DFT results

| compound | theory | remark | result |
|---|---|---|---|
| I4/mmm CaO2(001) on R-3 BaSnF6(10-10) | r²SCAN+rVV10 with HSE06 band edges | - | valence band step from BaSnF$_{6}$ to CaO$_{2}$ 4.33 eV; conduction band step from BaSnF$_{6}$ to CaO$_{2}$ 1.69 eV |
| tetragonal ZnGeAs$_{2}$ (110) with a cubic AlAs (110) overlayer, coincidence cell 4 | r²SCAN+rVV10 with dielectric-dependent hybrid r²SCAN band edges | this method missed its lab check | valence band step from ZnGeAs$_{2}$ to AlAs -0.72 eV; conduction band step from ZnGeAs$_{2}$ to AlAs 0.54 eV |